Calculated properties

DFT-PBEsol run on α-cristobalite SiO2(101) with a single-silanol density of 4.9 nm⁻², band of the O-H stretch of weakly hydrogen-bonded OH bonded to Si (the higher in wavenumber of 2 such; one mode per cell) at the reacting site before the step O-HfBr3* + H → O-HfBr2* + HBr (earlier: HfBr4 binds at O-H and loses Br as HBr), 1.6 nm² cell finished: average length of the stretching bonds = 0.981 Å